Simulation summary

## bare amorphous-InGaZnO4 surface, band of the umbrella of CH3 bonded to Al (one mode per cell) at the reacting site after the step AlMe2* → AlMe* + Me* (earlier: AlMe3 monomer dissociates at its bond to Me), 1.2 nm² cell
DFT-PBEsol results
remark: such values missed their lab check in r2SCAN+rVV10; one small patch, and a learned potential made the glass; the product may have lower forms
harmonic frequency: 1150 1/cm

## wurtzite Al0.67Sc0.33N with C and O substituting for 2.08% and 2.08% of the anions, respectively, stress-free, one quasi-random Al32Sc16CN46O cell, uniform polarization reversal through the layered hexagonal structure
DFT-PBEsol results
remark: not checked against measurements
ΔEsw (switching barrier): 52.7 meV per formula unit
energy of the switched state referenced to the as-built state, dopants staying on the same sites: 8.8 meV per formula unit
½ΔP on switching, c-axis component: 104.8 μC/cm²